Within r²SCAN+rVV10, the etch step (*Si)2(*SiBr)SiBr + HCl(g) → (*Si)2SiBrCl + *SiHBr (HCl breaking the Si-Si dimer bond) on Si(100)-(2×1), with one Br on each dimer atom (1.18 nm² cell) is found to have a bond length d_Si–Cl in the product for the bond formed in the reaction of 2.07 Å and a bond length d_Si–H in the product for the bond formed in the reaction of 1.51 Å.

The etch step (*O)3Si(CH3) + HCl(g) → (*O)3SiCl + CH4(g) (HCl replacing CH3) on α-cristobalite SiO2(101) with 4.9 Si-CH3 per nm² (periodic slab with a lateral area of 1.63 nm²) was studied in r²SCAN+rVV10, where its bond length d_Si–Cl in the product for the bond formed in the reaction equals 2.04 Å.